We ran transition-state theory on rev-vdW-DF2//r2SCAN+rVV10 (no better than guessing on published processes) on the initial uptake of tetrakis(tert-butoxo)hafnium after the inhibitor bis(dimethylamino)dimethylsilane (100 Pa; a full layer wherever it stays) on bare W(110) versus amorphous Si3N4 with 4.3 NH2 and 4.3 NH per nm² (precursor at 10 Pa) (remark: this method missed its lab check on sticking probabilities; first steps on ideal surfaces, not a film's selectivity; one patch of a glass that a learned potential made; the slab has a lower form; this approach missed its lab check on selectivity; uptake on W(110) may be too high) and found that its log10 of the relative uptake rate on W(110) versus Si3N4 at 150 °C is -17.0, its log10 of the relative uptake rate on W(110) versus Si3N4 at 250 °C is -13.8 and its log10 of the relative uptake rate on W(110) versus Si3N4 at 350 °C is -11.6.